Calculated properties

| formula | space group | functional | incompressibility [GPa] | observed |
|---|---|---|---|---|
| HfVCAs | P63mc | r²SCAN | 191 | - |
| delta-germanium disulfide | I4_1/acd | r2SCAN+rVV10 | 18 | GeS2 (amorphous): bulk modulus 13.5 GPa |
| Heusler Au2ZrIn | Fm-3m | r²SCAN | 139 | - |
| monoclinic Ba1 Sr8 | C2/m | r²SCAN | 11 | - |